{"compound": "F/H-terminated GaN(10-10) (F on every top Ga, H on every top N) in which 3.0 N nm⁻² have each been exchanged for 3 F", "system": "reaction N(surface) + 3 HF(g) → 3 F(surface) + NH3(g), in-plane supercell area: 0.99 nm2", "method": "rev-vdW-DF2//r2SCAN+rVV10", "remark": "not checked against measurements; a rebuilt layer, which a real surface needn't reach", "mean energy of reaction for building up this coverage from zero [eV]": -1.25, "ΔE_r averaged over the coverage interval starting at 2.0 nm⁻² and ending at this coverage [eV]": -1.57}
{"compound": "α-Al2O3", "system": "Co_i, charge +2, spin 3/2, about Ci symmetry, nucleus: Al with 6 O at 1.83 to 2.03 Å, 3.69 Å from the atom with the most spin, mean of 2 alike", "method": "PBEsol on HSE06 geometries", "remark": "the isotropic part lacks core polarization", "isotropic component of the aluminum-27 hyperfine interaction [MHz]": 2.49, "²⁷Al dipolar hyperfine coupling b (A_∥ = a_iso + 2b) [MHz]": 0.57}